{"formula": "CdNa₄P₂", "sg": "R3̄m, #166", "xc": "DFT (r2SCAN)", "total magnetic moment per atom [μB per atom]": 0.00}
{"formula": "ordered MgIn₀.₁₂₅Al₁.₈₇₅GeN₄", "sg": "I4̄, #82", "xc": "r2SCANh", "total magnetic moment per atom [μB per atom]": 0.00}
{"formula": "PdCd", "sg": "P4/mmm", "xc": "DFT (r2SCAN)", "total magnetic moment per atom [μB per atom]": 0.00}
{"formula": "In26RhN27", "sg": "F-43m", "xc": "r2SCANh", "total magnetic moment per atom [μB per atom]": 0.00}
{"formula": "Ca₂LaZn", "sg": "C2/m, #12", "xc": "r2SCAN+rVV10", "remark": "the magnetic order is undecided", "total magnetic moment per atom [μB per atom]": 0.12}
{"formula": "Co₂InZr₂", "sg": "P4/mbm, #127", "xc": "r2SCAN+rVV10", "total magnetic moment per atom [μB per atom]": 0.00}
{"formula": "Cl₂SiTh₂", "sg": "P3̄m1, #164", "xc": "r2SCAN+D4", "total magnetic moment per atom [μB per atom]": 0.00}
{"formula": "Sb4O(NO3)(PO4)3", "sg": "Cm", "xc": "vdW-DF-cx", "total magnetic moment per atom [μB per atom]": 0.00}
{"formula": "Cl₂Gd₂N", "sg": "P3̄m1, #164", "xc": "r2SCAN+rVV10", "remark": "the magnetic order is undecided", "total magnetic moment per atom [μB per atom]": 2.91}
{"formula": "BaCu2Sn2", "sg": "P4/nmm", "xc": "DFT (r2SCAN)", "total magnetic moment per atom [μB per atom]": 0.00}
{"formula": "Al₅MoRu₆", "sg": "Immm, #71", "xc": "DFT (r2SCAN)", "total magnetic moment per atom [μB per atom]": 0.00}
{"formula": "NbO₆SbTi", "sg": "P1̄, #2", "xc": "r2SCANh", "total magnetic moment per atom [μB per atom]": 0.00}